DFT results

| compound | symmetry | functional | result |
|---|---|---|---|
| Li2MnOS | No. 74 | DFT-r2SCAN | current spin polarization P (maximized over direction) 0.0 %; largest altermagnetic band splitting 0.00 eV; average altermagnetic (AM) splitting of opposite-spin bands 0.000 eV; energy gain of the most stable altermagnetic configuration over the lowest non-altermagnetic one -73.2 meV per magnetic atom |
| FeTiF7 | No. 74 | r2SCAN+U | current spin polarization P (maximized over direction) 0.0 %; largest altermagnetic band splitting 0.00 eV; average altermagnetic (AM) splitting of opposite-spin bands 0.000 eV; energy gain of the most stable altermagnetic configuration over the lowest non-altermagnetic one -1.2 meV per magnetic atom |
| FeAuI4 | No. 82 | DFT-r2SCAN | current spin polarization P (maximized over direction) 0.0 %; largest altermagnetic band splitting 0.00 eV; average altermagnetic (AM) splitting of opposite-spin bands 0.000 eV |
| NH4MnAs3S6 | R3 | DFT-r2SCAN | current spin polarization P (maximized over direction) 0.0 %; largest altermagnetic band splitting 0.00 eV; average altermagnetic (AM) splitting of opposite-spin bands 0.000 eV |
| NiSeS | No. 198 | DFT-r2SCAN | current spin polarization P (maximized over direction) 0.0 %; largest altermagnetic band splitting 0.00 eV; average altermagnetic (AM) splitting of opposite-spin bands 0.000 eV; energy gain of the most stable altermagnetic configuration over the lowest non-altermagnetic one -6.1 meV per magnetic atom |
| K2VBr4F2 | I4/mmm | r2SCAN+U | current spin polarization P (maximized over direction) 0.0 %; largest altermagnetic band splitting 0.00 eV; average altermagnetic (AM) splitting of opposite-spin bands 0.000 eV |
| Fe2VO5 | No. 36 | r2SCAN+U | current spin polarization P (maximized over direction) 0.0 %; largest altermagnetic band splitting 0.00 eV; average altermagnetic (AM) splitting of opposite-spin bands 0.000 eV; energy gain of the most stable altermagnetic configuration over the lowest non-altermagnetic one -54.5 meV per magnetic atom |
| VF2 | Pa-3 | r2SCAN+U | current spin polarization P (maximized over direction) 0.0 %; largest altermagnetic band splitting 0.00 eV; average altermagnetic (AM) splitting of opposite-spin bands 0.000 eV; energy gain of the most stable altermagnetic configuration over the lowest non-altermagnetic one -1.0 meV per magnetic atom |
| Co2Ga2Se2S3 | No. 164 | DFT-r2SCAN | current spin polarization P (maximized over direction) 0.0 %; largest altermagnetic band splitting 0.00 eV; average altermagnetic (AM) splitting of opposite-spin bands 0.000 eV |
| CsSr2Cr2F11 | I4/mmm | r2SCAN+U | current spin polarization P (maximized over direction) 0.0 %; largest altermagnetic band splitting 0.00 eV; average altermagnetic (AM) splitting of opposite-spin bands 0.000 eV |
| Ni(OH)2 | No. 164 | r2SCAN+U+rVV10 | current spin polarization P (maximized over direction) 0.0 %; largest altermagnetic band splitting 0.00 eV; average altermagnetic (AM) splitting of opposite-spin bands 0.000 eV |
| K2CoO3 | Cmcm | r2SCAN+U | current spin polarization P (maximized over direction) 0.0 %; largest altermagnetic band splitting 0.00 eV; average altermagnetic (AM) splitting of opposite-spin bands 0.000 eV |
| K4MgCr2F11 | Pmma | r2SCAN+U | current spin polarization P (maximized over direction) 0.0 %; largest altermagnetic band splitting 0.00 eV; average altermagnetic (AM) splitting of opposite-spin bands 0.000 eV |
| CaCu3Ti4O12 | No. 204 | DFT-r2SCAN | current spin polarization P (maximized over direction) 0.0 %; largest altermagnetic band splitting 0.00 eV; average altermagnetic (AM) splitting of opposite-spin bands 0.000 eV |
| ilmenite-type NaMnCl3 | - | r2SCAN+U | current spin polarization P (maximized over direction) 0.0 %; largest altermagnetic band splitting 0.00 eV; average altermagnetic (AM) splitting of opposite-spin bands 0.000 eV |
| AgSb2F12 | No. 2 | r2SCAN+rVV10 | current spin polarization P (maximized over direction) 0.0 %; largest altermagnetic band splitting 0.00 eV; average altermagnetic (AM) splitting of opposite-spin bands 0.000 eV |